Computed values

crystal & symmetry & system & method & mean Fermi velocity v$_{F}$ [×10⁵ m/s] \\
\hline
YCo2B2 & I4/mmm & r2SCAN structure & LAK & 5.43 \\
Pb$_{2}$Pt & I4/mcm & after r2SCAN structural relaxation & LAK & 7.90 \\
Zn$_{3}$La$_{2}$Ge$_{6}$ & Cmcm & r²SCAN geometry, c < a < b setting & DFT-r2SCAN & 5.06 \\
La$_{3}$B$_{2}$N$_{4}$ & Immm & r2SCAN-optimized geometry with lattice parameters a < b < c & r²SCAN + SOC & 5.53 \\
Ir$_{7}$La$_{2}$ & R$\bar{3}$m & after r2SCAN structural relaxation & r²SCAN + SOC & 1.88 \\
AuBa & Pnma & r²SCAN geometry, b < c < a setting & LAK & 4.31 \\
Ga$_{5}$Rh$_{3}$ & P$\bar{1}$ & r2SCAN-optimized geometry with lattice parameters a < b < c & DFT-HSE06 & 4.05 \\
AuTl2 & I4/mcm & r2SCAN structure & DFT-HSE06 & 10.8 \\
Sn$_{2}$Nb & Fddd & r2SCAN-optimized geometry with lattice parameters a < b < c & DFT-r2SCAN & 4.48 \\
Ru$_{7}$Sc$_{4}$Ge$_{6}$ & Im$\bar{3}$m & after r2SCAN structural relaxation & DFT-HSE06 & 3.26 \\
Ir$_{2}$Si & Pnma & relaxed using the r2SCAN functional, b the shortest axis and c the longest & LAK & 3.77 \\
CuMg$_{4}$La & P$\bar{6}$2m & after r2SCAN structural relaxation & DFT-PBEsol & 3.85 \\